Computed values

1. TiSi₂O₆ in Cc: rigid-ion Morse (force field) (remark: doubtful: it relaxed to a cell whose proportions differ from the given one's by over 8%) mixing energy relative to SiO₂ and TiO₂ in the C2/c structure 25.83 meV/atom
2. purple plague (AuAl₂) in Fm3̄m, (311) slab, t_film = 12.7 Å: PBEsol+D3 (remark: doubtful: it includes the strain energy of another functional's geometry) γ_surf 1.9 J m-2
3. Sc₅ZrSb₆ in C2/m, (010) slab, t_film = 6.1 Å: r2SCAN D(E) averaged from about 0.2 eV below to about 0.2 eV above EF 0.596 states/eV per atom
4. Mg2InSbO6 in R3, Bi substituting for Sb, 14.3% Bi: MS2 computed maximum gap around the Fermi energy 2.484 eV, computed E_gap (HOMO-LUMO) 2.484 eV
5. AuAsO3 in C2/m, (100) surface, 9.7 Å film: PBEsol WF 5.7 eV
6. RbLiPdF₆ in P312: WC mean atomic volume 16 Å³ per atom
7. In2Ga3N3As2 in Cm: vdW-DF2 (remark: doubtful: it includes the strain energy of another functional's geometry) ΔHf 0.1 eV atom⁻¹
8. C14 Laves phase ScTc2 in P63/mmc: r2SCAN a 5.217 Å, c 8.542 Å [measured: a = 5.223, c = 8.571 Å (MgZn2 type (C14))]
9. Y₆P₅As in C2/m: HSEsol D(E) averaged from about 0.4 eV below to about 0.4 eV above EF 0.067 states/eV per atom
10. PtPd₆Ag in P4/mmm, neutral antisite platinum on the palladium sublattice (next to 2 Ag, 8 Pd and 2 Pt), 32-atom supercell: r2SCAN D(E) averaged from about 0.4 eV below to about 0.4 eV above EF 1.416 states/eV per atom
11. Ni₇Sn in Fm3̄m: HSE06 largest on-site spin moment 1.168 μB
12. BaCuSnSb in Cmcm, (100) slab, t_film = 11.8 Å: HSE06 computed VBM–CBM gap 0.0 eV
13. HfGeO4 in I41/a, H substituting for O, 1 in 16: r2SCAN net spin magnetic moment per cell 1 μB, largest on-site spin moment 0.175 μB
14. A15 trichromium silicide, sodium incorporated on the silicon sublattice, substituted fraction x = 1/8: PET-OMat-S (machine-learned potential) ΔE_sub 6.9 eV
15. Ni₅Ge in C2/m: PBEsol a 7.691 Å, length of lattice vector b 3.550 Å, c 4.938 Å, volumetric mass density 9.428 g/cc, mean nearest-neighbour distance 2.442 Å, mean nearest-neighbour (NN) distance of germanium for a coordination number of 12 2.483 Å
16. ordered In₀.₆Ga₀.₄P₀.₄Sb₀.₆ in R3m, (112̄0) slab, t_film = 6.5 Å: r2SCAN+D4 ionization potential 5.1 eV
17. RbZnP in P-6m2: MACE-MPA-0 (machine-learned potential) arithmetic mean of the Voigt and Reuss shear moduli 21.87 GPa, VRH Young's modulus 54.59 GPa, second-order elastic constant C11 97.96 GPa, second-order elastic constant C12 37.56 GPa, second-order elastic constant C13 12.44 GPa, second-order elastic constant C33 42.43 GPa
18. Mn₂FeGe in F4̄3m: r2SCAN net magnetization 2.0 μ_B/atom
19. Heusler NbNi2Ga in Fm-3m, Ta substituting for Nb, 1 in 8: r2SCAN D(E) averaged from about 0.4 eV below to about 0.4 eV above EF 0.603 states/eV per atom
20. In₂Ga₄As₃Sb₃ in P31m, (101̄0) slab, t_film = 6.4 Å: HISS+SOC ionization potential 5.5 eV
21. CaNi₈ in I4/mmm, neutral oxygen interstitial, 27-atom supercell: PBEsol+DMFT largest screened d-shell local moment in the paramagnetic phase 0.348 μB, largest instantaneous d-shell magnetic moment 1.040 μB
22. Li2CaAg2P2 in R-3m: PET-OMat-S (machine-learned potential) arithmetic mean of the Voigt and Reuss shear moduli 29.66 GPa, VRH Young's modulus 75.56 GPa, second-order elastic constant C11 126.9 GPa, second-order elastic constant C12 60.45 GPa, second-order elastic constant C13 16.55 GPa, second-order elastic constant C33 85.24 GPa
23. RbCaVI₆ in P312: PET-OMat-S (machine-learned potential) arithmetic mean of the Voigt and Reuss shear moduli 3.51 GPa, VRH Young's modulus 9.25 GPa, second-order elastic constant C11 19.01 GPa, second-order elastic constant C12 10.83 GPa, second-order elastic constant C13 5.97 GPa, second-order elastic constant C33 7.08 GPa
24. TiTaCo2Al4 in Pmm2, neutral Ti vacancy, 32-atom cell, from the pure elements: MACE-MPA-0 (machine-learned potential) E_f 2.7 eV